First-principles data

We ran LDA on CuFeCl3I (space group #1) (remark: not the ground state) and found that its net moment is 0.8 μB/atom.

When monoclinic SrBiO3 (biaxial ε∥ = -1.5%, (010) plane) is calculated with mBJ, the median energy of the optical transitions is 4.621 eV.